Formula; Case; Functional; Remark; Result
single Ta atom on free-standing monolayer 1H-WSe2 with one Se of the top layer substituted by O; -; HSE06+rVV10 on r2SCAN+rVV10 geometries; "the same calculation in r2SCAN+rVV10 missed its lab check; a lower state that displaces an atom of the sheet isn't counted"; "−ΔE_ads at the most stable site, relative to the free atom 3.91 eV; energy of the most strongly bound site measured from the adatom state on the pristine sheet -2.06 eV"
amorphous InGaZnO4 of low density (5.53 g/cm³); "O atom (bonded to 1 In and 2 Ga; 2.92 Å from the defect) at interstitial H (charge -1; as H on metal; nearest metals In at 1.8 Å, In at 2.3 Å, Ga at 3.2 Å, Zn at 3.5 Å and Ga at 3.5 Å)"; HSE06 on r2SCAN geometries; "such values missed their lab check; a learned potential made the glass; usually not the lowest form at this charge"; nuclear quadrupole coupling constant C_Q of ¹⁷O 5.93 MHz
gas-phase ion-pair formation e⁻ + TiCp(NMe2) → TiCp⁺ + NMe2⁻ + e⁻; -; ωB97M-V//ωB97X-D3(BJ); not checked against measurements; minimum energy thermochemically required for the reaction at 0 K 8.62 eV
gas-phase dissociation SnF4(PMe3) → SnF3(PMe3) + F; -; ωB97M-V//ωB97X-D3(BJ); not checked against measurements; energy required to break the bond at T = 0 K 4.87 eV